crystal  space group  system  functional  result
V8Ir  I4/mmm  -  vdW-DF-C09  density of states within about 0.2 eV of the Fermi level 1.103 states/eV per atom
HfTi3  P4/mmm  -  PBEsol+SOC  density of states within about 0.2 eV of the Fermi level 1.710 states/eV per atom; mean Fermi velocity 3.150 10⁵ m/s
Pd2Si  R-3m  -  rSCAN  density of states within about 0.2 eV of the Fermi level 0.231 states/eV per atom; energy relative to the P-62m structure 91.43 meV/atom
Zr4C2AsSe  P-6m2  -  DFT (PBEsol)  density of states within about 0.2 eV of the Fermi level 0.380 states/eV per atom; shear modulus (Hill average) 109.2 GPa; Young's modulus (Hill average) 269.7 GPa; elastic constant C11 279.4 GPa; elastic constant C12 97.11 GPa; elastic constant C13 117.5 GPa
TiNb2C2  R-3m  -  r2SCAN meta-GGA  density of states within about 0.2 eV of the Fermi level 0.259 states/eV per atom; Drude plasma energy (mean over directions) 3.378 eV; Drude plasma energy (in the basal plane) 3.480 eV; Drude plasma energy (along c) 3.166 eV; resistivity times mean free path, ρλ (mean over directions) 23.14 10⁻¹⁶ Ω m²; resistivity times mean free path, ρλ (in the basal plane) 22.34 10⁻¹⁶ Ω m²
PdNi2Ga  P4/mmm  on the lattice of PdNi2Al  DFT (PBEsol)  density of states within about 0.2 eV of the Fermi level 0.904 states/eV per atom; mean Fermi velocity 2.552 10⁵ m/s; spin polarisation near the Fermi level -41.71 %; largest spin moment on one atom 0.343 μB
Heusler MnPd2Ge  Fm-3m  -  DFT (PBEsol)  density of states within about 0.2 eV of the Fermi level 0.496 states/eV per atom; mean Fermi velocity 5.632 10⁵ m/s; spin polarisation near the Fermi level -10.41 %; largest spin moment on one atom 3.841 μB
Ir5Al3  Cmmm  -  v2-sregTM  density of states within about 0.2 eV of the Fermi level 0.683 states/eV per atom